Calculated properties

r2SCAN meta-GGA gives 6-MnP₄(001) (space group P-1) (outermost layer P, subsurface P and Mn, from the bulk band edges) an E_vac − E_VBM of 5.36 eV.
r2SCAN+U predicts that rhombohedral NiZnO₂(10-14) (space group R-3m) (outermost layer NiZnO2, subsurface NiZnO2, from the bulk band edges) has an E_vac − E_VBM of 5.08 eV.
r2SCAN+rVV10 gives monoclinic UH₈C₁₄O₆(11-1) (space group C2/m) (outermost layer H (out of H₂C₂), subsurface O, H, C, HC₂ (out of H₂C₂) and C, from the bulk band edges) an E_vac − E_VBM of 6.79 eV.
HSE06 hybrid DFT gives monoclinic VAlO₄(001) (space group C2/m) (outermost layer 2 O, subsurface Al, from the bulk band edges) an E_vac − E_VBM of 8.32 eV.